Calculated properties

formula, case, functional, remark, result
monoclinic HfO2(-111) fluorinated to 18.3 F atoms/nm², "surface Hf atom (bonded to 4 F and 4 O; 2.2 Å below the adsorbate-free surface's top heavy atom) beside intact adsorbed Mo(CO)6, surface coverage 0.76 nm⁻²", PBEsol ΔSCF on r²SCAN+rVV10 geometries, "its lab check passed, but had no case like this; the surface is metastable, as it has a lower form; a bond of the surface opens; less sure, as electrons probably drifted into a level that the hole pulls down; less sure for a transition metal in a compound", binding energy offset of the hafnium 4f7/2 photoemission peak from the substrate's own peak 0.94 eV
gas-phase dissociative electron attachment e⁻ + ZnCl2(SMe2) → ZnCl2⁻ + Me2S, -, B2GP-PLYP-D3(BJ)//ωB97X-D3(BJ), not checked against measurements, 0 K thermochemical threshold energy -0.28 eV